| crystal | symmetry | system | functional | remark | result |
|---|---|---|---|---|---|
| Ru(0001), with a quarter layer of O in hcp hollows (2×2) | - | C atom (bonded to H and 2 C; one of 9 alike) of intact adsorbed Mo(C6H6)2, coverage 0.99 per nm² | RPBE ΔSCF on r²SCAN+rVV10 geometries | not checked against measurements; partly dissociated, with a bond stretched by over 18%; at best metastable, as a reacted form is lower; a bond of the surface opens | core-level C 1s binding-energy shift (relative to C bonded to H, 2 C and Mo in gaseous Mo(C6H6)2, after adding the adsorbate-free surface's work function) -0.75 eV |
| clean Ir(111) surface | - | C atom (bonded to H and 2 C) of intact adsorbed Ir(acac)3, at a coverage of 0.63/nm² | PBEsol ΔSCF on r²SCAN+rVV10 geometries | not checked against measurements; a charge-transfer final state, so the main line may lie higher | core-level C 1s binding-energy shift (relative to C bonded to H and 2 C in gaseous Ir(acac)3, after adding the adsorbate-free surface's work function) 0.72 eV |
| monoclinic hafnium oxide | P21/c, #14 | C–La complex (C(O)–La(Hf)), charge +3, on the O site with 3 Hf at 2.04 to 2.14 Å, atom: C with 2 O at 1.30 to 1.33 Å and 2 Hf at 2.38 to 2.65 Å, part of the defect | PBEsol ΔSCF on r²SCAN geometries | such values missed their lab check; less sure, as charge may have moved towards the hole | C 1s core-level binding energy shift relative to interstitial C in charge state +4 -3.06 eV |
| (1-102) face of alpha-phase Al2O3, hydroxylated to 4.1 terminally bound and 4.1 bridge-bonded OH per nm² | - | C atom (in C3H9Si; bonded to 3 H and Si; one of 3 alike) of reacted SiMe3Cl (split into C3H9Si (on O) and Cl (on Al)), at a coverage of 0.82/nm² | HSE06 ΔSCF on r²SCAN+rVV10 geometries | not checked against measurements; other products may be lower | shift of the carbon 1s binding energy from that of carbon bonded to 3 H and one Si in trimethylsilyl chloride vapour -0.67 eV |
| a-SiO2 terminated by OSi(CH3)3 (2.1 nm⁻²) and OH (2.1 nm⁻²) | - | C atom (in C11H20O2; bonded to H and 2 C) of reacted 2,2,6,6-tetramethyl-3,5-heptanedione (enol) (turned into C12H23O2 (with CH3 from the slab, on Si)), at a coverage of 0.69/nm² | HSE06 ΔSCF on r²SCAN+rVV10 geometries | not checked against measurements; one small patch, and a learned potential made the glass; the surface is metastable, as it has a lower form; other products may be lower | core-level C 1s binding-energy shift (relative to C bonded to H and 2 C in gaseous Hthd) -1.28 eV |
| O-covered W(110) (0.50 ML, threefold sites, 2×1) | - | C atom (in C2H5S; bonded to 2 H, C and S) of reacted EtSH (split into C2H5S (on W) and H (on W)), at a coverage of 0.88/nm² | PBEsol ΔSCF on r²SCAN+rVV10 geometries | not checked against measurements; other products may be lower | core-level C 1s binding-energy shift (relative to C bonded to 2 H, C and S in gaseous EtSH, after adding the adsorbate-free surface's work function) -1.68 eV |
| bare amorphous InGaZnO4 | - | C atom (in C4H12HfN2; bonded to 3 H and N; one of 4 alike) of the adsorbed product of the step Hf(NMe2)3* → Hf(NMe2)2* + NMe2* (earlier: Hf(NMe2)4 dissociates at its bond to NMe2), coverage 0.86 per nm² | PBEsol ΔSCF on r²SCAN+rVV10 geometries | not checked against measurements; one small patch, and a learned potential made the glass; the product may have lower forms | C 1s binding-energy shift relative to gas-phase Hf(NMe2)4 (C bonded to 3 H and N), averaged over 8 atoms of this kind 0.15 eV |
| bare Cu2O(111) | - | C atom (in C3H9Si; bonded to 3 H and Si; one of 2 alike) of reacted SiMe3Cl (split into C3H9Si (on Cu and O) and Cl (on Cu)), coverage 0.81 per nm² | PBEsol ΔSCF on r²SCAN+rVV10 geometries | not checked against measurements; another termination may be more stable; the surface is metastable, as it has a lower form; includes a rearrangement of the slab; other products may be lower | shift of the carbon 1s binding energy from that of carbon bonded to 3 H and one Si in trimethylsilyl chloride vapour -1.01 eV |
| 4H-SiC | P63mc | Cl on C's site next to Ga on Si's site, 4H polytype, charge +2, on the C site with 4 Si at 1.89 Å and the Si site with 4 C at 1.89 to 1.90 Å, atom: C with 3 Si at 1.85 to 1.87 Å and 1 Ga at 1.93 Å, 1.9 Å from the defect | r²SCAN ΔSCF | such values missed their lab check | carbon 1s core-electron binding energy minus its value at the same site in the defect-free lattice 0.39 eV; ΔE_B(C 1s) relative to the perfect-crystal C site average 0.41 eV; C 1s BE shift due to initial-state effects, relative to the same lattice site in the pristine bulk 0.46 eV; ΔE_B(C 1s) due to final-state effects (vs. the same site in the pristine host) -0.07 eV |
| bare (0001)-oriented β-Si3N4 surface | - | C atom (in C12H9Co2O6; bonded to 3 H and C; one of 3 alike) of reacted dicobalt hexacarbonyl tert-butylacetylene (split into C12H9Co2O6 (on N and Si) and H (on N)), at a coverage of 0.67/nm² | HSE06 ΔSCF on r²SCAN+rVV10 geometries | not checked against measurements; the surface is metastable, as it has a lower form; other products may be lower | core-level C 1s binding-energy shift (relative to C bonded to 3 H and C in gaseous CCTBA) -0.57 eV |
| bare silicon (111) in the adatom and rest-atom (2×2) reconstruction | - | C atom (bonded to 2 H, C and S) of intact adsorbed EtSH, at a coverage of 0.65/nm² | PBEsol ΔSCF on r²SCAN+rVV10 geometries | not checked against measurements; the real surface's full reconstruction is left out; at best metastable, as a reacted form is lower; less sure, as electrons probably drifted into a level that the hole pulls down | C 1s binding energy shift referenced to C bonded to 2 H, C and S in gaseous ethanethiol -0.58 eV |
| clean Mo(110) surface | - | C atom (bonded to 3 H and C; C-C 1.52 Å) of intact adsorbed Ru(EtCp)2, at a coverage of 0.89/nm² | r²SCAN ΔSCF on r²SCAN+rVV10 geometries | not checked against measurements; partly dissociated, with a bond stretched by over 18% | core-level C 1s binding-energy shift (relative to C bonded to 3 H and C in gaseous Ru(EtCp)2, after adding the adsorbate-free surface's work function) -0.69 eV; initial-state part of the C 1s shift (relative to C bonded to 3 H and C in gaseous Ru(EtCp)2, after adding the adsorbate-free surface's work function) 1.22 eV; final-state (screening) part of the C 1s shift (relative to C bonded to 3 H and C in gaseous Ru(EtCp)2, after adding the adsorbate-free surface's work function) -1.91 eV |
| bare, unpassivated (110) RuAl | - | C atom (bonded to H, 2 C and Ru, and to Ru of the surface) of intact adsorbed (2,4-dimethylpentadienyl)(ethylcyclopentadienyl)ruthenium, at a coverage of 1.00/nm² | r²SCAN ΔSCF on r²SCAN+rVV10 geometries | not checked against measurements; partly dissociated, with a bond stretched by over 18% | core-level C 1s binding-energy shift (relative to C bonded to H, 2 C and Ru in gaseous Ru(EtCp)(dmpd), 1.42, 1.43 and 2.20 Å from its heavy neighbours, after adding the adsorbate-free surface's work function) -0.21 eV; initial-state part of the C 1s shift (relative to C bonded to H, 2 C and Ru in gaseous Ru(EtCp)(dmpd), 1.42, 1.43 and 2.20 Å from its heavy neighbours, after adding the adsorbate-free surface's work function) 2.12 eV; final-state (screening) part of the C 1s shift (relative to C bonded to H, 2 C and Ru in gaseous Ru(EtCp)(dmpd), 1.42, 1.43 and 2.20 Å from its heavy neighbours, after adding the adsorbate-free surface's work function) -2.33 eV |
| hydroxylated hexagonal La2O3(0001), with 10.0 OH per nm² | - | C atom (bonded to H and 2 O, and to O of the surface) of intact adsorbed HCOOH, coverage 0.83 per nm² | r²SCAN ΔSCF on r²SCAN+rVV10 geometries | not checked against measurements; one of several forms of this termination; the surface is metastable, as it has a lower form; at best metastable, as a reacted form is lower; a bond of the surface opens; a little less sure, as it converged slowly | C 1s core-level binding energy shift ΔE_B referenced to C coordinated by H and 2 O in the free HCOOH molecule -3.03 eV; final-state component of the C 1s core-level shift (CLS) vs. C bonded to H and 2 O in gas-phase HCOOH -2.13 eV |
| clean Ta(110) surface | - | C atom (in C3H9Si; bonded to 3 H and Si, and to Ta of the surface; one of 2 alike) of the adsorbed product of the step SiHMe3 → SiMe3* + H*, at a coverage of 0.81/nm² | PBEsol ΔSCF on r²SCAN+rVV10 geometries | not checked against measurements; the product may have lower forms | core-level C 1s binding-energy shift (relative to C bonded to 3 H and Si in gaseous SiHMe3, after adding the adsorbate-free surface's work function) -1.14 eV |
| clean Pt(111) surface | - | C atom (in C2H6N; bonded to 3 H and N; one of 2 alike) of the adsorbed product of the step Ti(NMe2)4 → Ti(NMe2)3* + NMe2*, at a coverage of 0.94/nm² | r²SCAN ΔSCF on r²SCAN+rVV10 geometries | not checked against measurements; the program warned about the relaxation's electronic state; the product may have lower forms | core-level C 1s binding-energy shift (relative to C bonded to 3 H and N in gaseous Ti(NMe2)4, a mean over 8 such atoms, after adding the adsorbate-free surface's work function) -0.04 eV; initial-state part of the C 1s shift (relative to C bonded to 3 H and N in gaseous Ti(NMe2)4, a mean over 8 such atoms, after adding the adsorbate-free surface's work function) 2.28 eV; final-state (screening) part of the C 1s shift (relative to C bonded to 3 H and N in gaseous Ti(NMe2)4, a mean over 8 such atoms, after adding the adsorbate-free surface's work function) -2.32 eV |
| clean Co(0001) surface | - | C atom (bonded to 3 H and C) of intact adsorbed EtCOOH, at a coverage of 1.19/nm² | PBEsol ΔSCF on r²SCAN+rVV10 geometries | not checked against measurements; the hole is probably overscreened in this small cell | ΔBE (C 1s, adsorbate-free surface WF added) vs. C bonded to 3 H and C in EtCOOH gas -0.59 eV |
| bare, distorted (100) surface of cubic TaN | - | C atom (bonded to 3 H and C) of intact adsorbed Pt(MeCp)Me3, at a coverage of 0.65/nm² | PBEsol ΔSCF on r²SCAN+rVV10 geometries | not checked against measurements; the thin slab distorts; the surface is metastable, as it has a lower form; partly dissociated, with a bond stretched by over 18%; the slab is probably too thin, so it may be 0.4 eV off; the hole is probably overscreened in this small cell | core-level C 1s binding-energy shift (relative to C bonded to 3 H and C in gaseous Pt(MeCp)Me3, after adding the adsorbate-free surface's work function) -1.65 eV |
| bare TiN(100) | - | C atom (bonded to H, 2 C and Ru; one of 5 alike) of intact adsorbed (benzene)(1,3-cyclohexadiene)ruthenium, coverage 0.86 per nm² | PBEsol ΔSCF on r²SCAN+rVV10 geometries | not checked against measurements; partly dissociated, with a bond stretched by over 18% | core-level C 1s binding-energy shift (relative to C bonded to H, 2 C and Ru in gaseous Ru(C6H6)(chd), a weighted mean over 9 such atoms, after adding the adsorbate-free surface's work function) -2.39 eV |
| hydroxyl-covered wurtzite-type ZnO(0001) bearing 5.6 bridge-bonded OH groups per square nanometer | - | C atom (bonded to 3 H and N; one of 4 alike) of intact adsorbed SiMe2(NMe2)2, at a coverage of 0.92/nm² | HSE06 ΔSCF on r²SCAN+rVV10 geometries | not checked against measurements; the slab has an unscreened polarization field; a bond of the surface opens | C 1s XPS chemical shift vs. C bonded to 3 H and one N in gas-phase BDMADMS -2.06 eV |
| bare, unpassivated (110) NiAl | - | C atom (bonded to 3 H and C) of intact adsorbed EtNH2, at a coverage of 1.08/nm² | RPBE ΔSCF on r²SCAN+rVV10 geometries | not checked against measurements; the hole is probably overscreened in this small cell; a charge-transfer final state, so the main line may lie higher | core-level C 1s binding-energy shift (relative to C bonded to 3 H and C in gaseous EtNH2, after adding the adsorbate-free surface's work function) 0.18 eV |
| hydroxylated (-111) surface of monoclinic ZrO2 with 4.5 bridging OH groups per nm² | - | C atom (bonded to H, C and N; one of 2 alike) of intact adsorbed 1,3-dimethylimidazol-2-ylidene, at a coverage of 0.75/nm² | PBEsol ΔSCF on r²SCAN+rVV10 geometries | not checked against measurements; a bond of the surface opens | core-level C 1s binding-energy shift (relative to C bonded to H, C and N in gaseous IMe) -0.06 eV |
| anatase TiO2(001) hydroxylated to 4.7 terminal OH groups/nm² | - | C atom (in C12H21O2Ti; bonded to 3 H and C; one of 5 alike) of the adsorbed product of the step O-H* + Ti(C5Me5)(OMe)3 → O-Ti(C5Me5)(OMe)2* + MeOH, at a coverage of 0.78/nm² | HSE06 ΔSCF on r²SCAN+rVV10 geometries | not checked against measurements; the real surface's full reconstruction is left out; the product may have lower forms | core-level C 1s binding-energy shift (relative to C bonded to 3 H and C in gaseous Ti(C5Me5)(OMe)3) 0.20 eV |